When YScIn2N4 (P21/m) is calculated with r²SCAN0, the computed width of the largest electronic gap close to EF is 3.212 eV and the computed energy separation between the highest filled and lowest empty states is 3.212 eV.
We ran DFT-r2SCAN on the point defect W(Nb) (site 5 of 7) in HfNb7C6Si2 (P3m1) (x_W = 14.3%) and found that its lattice parameter a is 3.188 Å, its cell parameter along the c axis is 22.91 Å, its average nearest-neighbor distance at the 3-coordinate dopant site is 2.133 Å and its per-atom volume change ΔV/V0 is -1.102 %.
We ran SevenNet-l3i5 (machine-learned potential) on Sc3Pd2Cu (P4/mmm) and found that its volume is 17.9 Å3/atom.
When the point defect Au(Cu) in HfCu2 (P6/mmm) (1 in every 24 substituted) is calculated with DFT-r2SCAN, the energy of substitution is -0.55 eV.
When In4PAsBi2 (Amm2) is calculated with DFT-r2SCAN, the shear modulus (VRH average) is 21.08 GPa, the polycrystalline Young's modulus (Hill) is 54.97 GPa, the Voigt-Reuss-Hill Poisson ratio ν_VRH is 0.304, the vL (polycrystal) is 3.449 km s⁻¹, the polycrystalline transverse sound velocity is 1.830 km s⁻¹ and the ΘD (elastic) is 190.9 K.
When Co3Pt3Cu (R3m) is calculated with PET-OMat-S (machine-learned potential), the shear modulus (VRH average) is 86.40 GPa, the polycrystalline Young's modulus (Hill) is 225.1 GPa, the elastic stiffness coefficient c11 is 353.7 GPa, the elastic stiffness coefficient c12 is 141.1 GPa, the elastic stiffness coefficient c13 is 106.2 GPa and the elastic stiffness coefficient c33 is 304.2 GPa.
We ran DFT-PBEsol on the neutral point defect Sn(Ti) (site 2 of 2) in Ti4SnSiN2 (P-6m2) (32-site supercell) and found that its DOS near EF (about ±0.4 eV) is 0.565 states/eV per atom.
We ran DFT-PBEsol on the neutral point defect He(i) in Cu2HfAs2 (P-3m1) (30-atom supercell, referenced to the pure elements) and found that its formation enthalpy is 1.11 eV.
When the point defect Hf(Ti) in ε-Ti2N (P42/mnm) (x_Hf = 6.25%) is calculated with TM, the DOS near EF (about ±0.4 eV) is 0.495 states/eV per atom.
When a neutral Bi-on-Fe antisite in FeBiO4 (Cmmm) (24-atom cell) is calculated with DFT-PBEsol, the DOS near EF (about ±0.4 eV) is 0.386 states/eV per atom, the spin polarization near EF is -27.99 %, the net μ_spin per cell is 6.279 μ_B and the highest spin moment of any atom is 1.956 μ_B.
We ran DFT-HSE06 on HgAlGaTe2Se2 (P1) (remark: doubtful) and found that its hole effective mass (harmonic mean over directions) is 0.334 m₀.
We ran DFT-HSE06 on a MgHgSe2(010) slab (Cm) (film 10.7 angstroms in thickness) and found that its E_surf is 0.31 J/m2.
We ran RS-DDH on the point defect P(S) in Mg3S2Se (Immm) (1 in every 18 substituted) (remark: doubtful: the run may have ended in a false, metastable or unconverged electronic or spin state) and found that its computed width of the largest electronic gap close to EF is 1.982 eV and its computed energy separation between the highest filled and lowest empty states is 0.000 eV.
We ran optB86b-vdW on a PdCo2NiGe2(11-20) slab (P3m1) (film 6.0 angstroms in thickness) (remark: doubtful: it includes the strain energy of another functional's geometry) and found that its E_surf is 1.74 J/m2.
We ran PET-OMat-S (machine-learned potential) on YScIr6B (F-43m) and found that its incompressibility is 234 GPa.
We ran r²SCAN+SOC on a NbCu2(10-10) slab (P63/mmc) (film 8.4 angstroms in thickness) and found that its DOS near EF (about ±0.2 eV) is 0.992 states/eV per atom.
When Hf3S4Te2 (P3m1) is calculated with EV93, the DOS near EF (about ±0.4 eV) is 0.203 states/eV per atom.
When the neutral point defect O(i) in Ta8W (I4/mmm) (27-site supercell) is calculated with DFT-r2SCAN, the DOS near EF (about ±0.4 eV) is 0.955 states/eV per atom.
When a neutral Rb interstitial in RbLaSiC4N8 (I-4) (30-atom cell, from the pure elements) is calculated with DFT-HSE06 (remark: doubtful: it includes the strain energy of another functional's geometry), the formation enthalpy is 1.66 eV.
When the neutral point defect Li(i) in NaAgCl6 (P-1) (32-atom supercell, referenced to the pure elements) is calculated with BEEF-vdW (remark: doubtful: it includes the strain energy of another functional's geometry), the formation enthalpy is -3.28 eV.
When vanadium incorporated on the W sublattice in hR24-WB3 (x_V = 25%) is calculated with DFT (LDA), the DOS near EF (about ±0.4 eV) is 0.112 states/eV per atom.
When a (110)-oriented slab of TiAg2Al (ca. 8 Å thick, outermost titanium exchanged for tantalum) is calculated with DFT-PBEsol, the work function φ is 4.55 eV.
We ran PET-OMAD-S (machine-learned potential) on Pb8Sn2Se6TeS3 (Pm) and found that its shear modulus (VRH average) is 22.67 GPa, its polycrystalline Young's modulus (Hill) is 58.67 GPa, its highest zone-center phonon frequency of the computed cell is 196.2 1/cm, its ΔE_mix vs. R3m Pb4SnSe3Te2 and R3m Pb4SnSe3S2 is 6.907 meV atom⁻¹, its Voigt-Reuss-Hill Poisson ratio ν_VRH is 0.294 and its vL (polycrystal) is 3.162 km s⁻¹.
When a NaLi2LaP2(11-20) slab (P-3m1) (film 10.7 angstroms in thickness) is calculated with DFT-HSE06, the computed minimum direct band gap is 1.724 eV.